First-principles data

| crystal | case | method | remark | result |
|---|---|---|---|---|
| H₂F₃⁻-mediated Si–N bond breaking in the Si(NH₂)₃-NH₂ cluster model of silicon nitride in water | 3 extra explicit H2O, [etchant] = 1 M, associative pathway | ωB97M-V/SMD//B3LYP-D4 | this method missed its lab check; ωB97M-V's Si-N barriers are far below those from measured etch rates | free energy of activation ΔG_act (25 °C, max. rise from reactants or any prior minimum) 20.9 kJ mol⁻¹; lg(k/s⁻¹) per bond from Eyring theory at 25 °C and c(etchant) = 1 mol/L 9.1 |
| wet-etch step in which aqueous HF₂⁻ breaks the Ge-O bond of the SiGe oxide model Ge(OH)₃-OSiH₃ | 3 extra explicit H2O, [etchant] = 1 M, associative pathway | r2SCAN-D4/SMD//B3LYP-D4 | this method missed its lab check | free energy of activation ΔG_act (25 °C, max. rise from reactants or any prior minimum) 29.2 kJ mol⁻¹; lg(k/s⁻¹) per bond from Eyring theory at 25 °C and c(etchant) = 1 mol/L 7.7 |
| Si–H bond cleavage by aqueous HF in Si(OSiH₃)(SiH₃)₂-H (a cluster model of the native oxide on Si) | 3 extra explicit H2O, [etchant] = 1 M, associative pathway | ωB97M-V/SMD//B3LYP-D4 | this method missed its lab check | free energy of activation ΔG_act (25 °C, max. rise from reactants or any prior minimum) 71.5 kJ mol⁻¹; lg(k/s⁻¹) per bond from Eyring theory at 25 °C and c(etchant) = 1 mol/L 0.3; dilute-limit log k at 25 °C (k = second-order Eyring rate constant per bond in M⁻¹ s⁻¹) 0.3 |
| Si–Sn bond oxidation by peracetic acid in water (Si(OH)₃–SnH₃ cluster model of SiGeSn) | with 3 extra explicit solvent waters and 1 molar etchant, an alternative (concerted oxidation) to the lowest-lying pathway found | PBE0-D3(BJ)/SMD//B3LYP-D4 | this method missed its lab check | free energy of activation ΔG_act (25 °C, max. rise from reactants or any prior minimum) 94.8 kJ mol⁻¹ |
| ethylenediamine-assisted hydrolysis of the Si–N bond in the silicon nitride cluster model Si(NH₂)₂F-NHSiH₃ in aqueous solution | +3 explicit H2O, 1 M etchant, associative route, 2nd alternative to the lowest route found | LC-ωPBE-D3(BJ)/SMD//B3LYP-D4 | this method missed its lab check; ωB97M-V's Si-N barriers are far below those from measured etch rates | free energy of activation ΔG_act (25 °C, max. rise from reactants or any prior minimum) 63.9 kJ mol⁻¹ |
| aqueous cleavage of the Si-N bond of Si(NH2)3-NH2 (a cluster model of silicon nitride) by NH2OH (by its O) | with 3 extra explicit water molecules and 1 M etchant, via an associative route other than the lowest route identified | ωB97M-V/SMD//B3LYP-D4 | this method missed its lab check; ωB97M-V's Si-N barriers are far below those from measured etch rates | free energy of activation ΔG_act (25 °C, max. rise from reactants or any prior minimum) 68.2 kJ mol⁻¹ |
| HF₂⁻-mediated Si–N bond breaking in the Si(NH₂)(OH)₂-NHSiH₃ cluster model of silicon nitride in water | 3 extra explicit H2O, [etchant] = 1 M, associative pathway | ωB97M-V/C-PCM//B3LYP-D4 | this method missed its lab check; probably overstates the barrier, as another protonated group would leave first; ωB97M-V's Si-N barriers are far below those from measured etch rates | free energy of activation ΔG_act (25 °C, max. rise from reactants or any prior minimum) 59.3 kJ mol⁻¹; lg(k/s⁻¹) per bond from Eyring theory at 25 °C and c(etchant) = 1 mol/L 2.4 |
| aqueous reaction of HF with Si(NH₂)(OH)₂–NHSiH₃ (a molecular model of silicon nitride) to cleave the Si–N linkage | 3 extra explicit H2O, [etchant] = 1 M, associative pathway | ωB97M-V/SMD//B3LYP-D4 | this method missed its lab check; probably overstates the barrier, as another protonated group would leave first; ωB97M-V's Si-N barriers are far below those from measured etch rates | free energy of activation ΔG_act (25 °C, max. rise from reactants or any prior minimum) 61.5 kJ mol⁻¹; lg(k/s⁻¹) per bond from Eyring theory at 25 °C and c(etchant) = 1 mol/L 2.0 |
| the aqueous cleavage of the Si-Si bond of SiH2(OH)-SiF3 (a cluster model of silicon) by HF | 3 further explicit waters, etchant at 1 mol/L, associative path | ωB97M-V/C-PCM//B3LYP-D4 | this method missed its lab check | Gibbs energy of activation at 25 °C taken as the largest increase from the reactants or any preceding minimum on or off the reaction path 42.4 kJ mol⁻¹; lg(k/s⁻¹) per bond from Eyring theory at 25 °C and c(etchant) = 1 mol/L 5.4 |
| Si–O bond scission in SiF₃-OSi(OH)F₂, a molecular model of SiO₂, via acidic hydrolysis with H₃O⁺ in water | 3 extra explicit H2O, [etchant] = 1 M, associative pathway | PBE0-D3(BJ)/SMD//B3LYP-D4 | this method missed its lab check; probably too high, as the hydronium must stay beside the bond | free energy of activation ΔG_act (25 °C, max. rise from reactants or any prior minimum) 70.6 kJ mol⁻¹; lg(k/s⁻¹) per bond from Eyring theory at 25 °C and c(etchant) = 1 mol/L 0.4 |
| aqueous cleavage of the P-O bond of PO(OH)2-OPO(OH)2 (a cluster model of phosphosilicate glass) by F⁻ | 3 extra explicit H2O, [etchant] = 1 M, associative pathway | r2SCAN-D4/SMD//B3LYP-D4 | this method missed its lab check | free energy of activation ΔG_act (25 °C, max. rise from reactants or any prior minimum) 87.2 kJ mol⁻¹; lg(k/s⁻¹) per bond from Eyring theory at 25 °C and c(etchant) = 1 mol/L -2.5 |
| aqueous oxidation of the Si-H bond of SiH(SiH3)2-H (a cluster model of silicon) by H2O2 with H3O⁺ | 1 mol dm⁻³ preassociated etchant, 3 further water molecules treated explicitly, oxidation in one elementary step | ωB97M-V/SMD//B3LYP-D4 | this method missed its lab check; probably too high, as this functional overestimates saddles with a long O-O bond | free energy of activation ΔG_act (25 °C, max. rise from reactants or any prior minimum) 144.6 kJ mol⁻¹; log10 of the pseudo-first-order Eyring rate constant per bond in s⁻¹ at 25 °C and 1 mol/L preassociated etchant -12.5 |